Computed values

[r2SCAN on HSE06 geometries] 3C-SiC [F-43m], Au on Si's site, 3C polytype, charge -1, spin 1, about C3v symmetry, nucleus: C with 4 Si at 1.87 to 1.89 Å, 4.82 Å from the atom with the most spin, mean of 3 alike (remark: the ground state is unsure; in a test radical the isotropic part was over 25% off the all-electron value): isotropic HFCC for ¹³C = 3.48 MHz, b(¹³C) (where A∥ = a + 2b) = 1.16 MHz
[r2SCAN on HSE06 geometries] cubic diamond (carbon), silicon-vacancy complex, charge -1, spin 1/2, about C2h symmetry, nucleus: C with 4 C at 1.53 to 1.55 Å, 2.47 Å from the atom with the most spin, mean of 4 alike (remark: in a test radical the isotropic part was over 25% off the all-electron value): isotropic HFCC for ¹³C = 6.94 MHz, b(¹³C) (where A∥ = a + 2b) = 2.13 MHz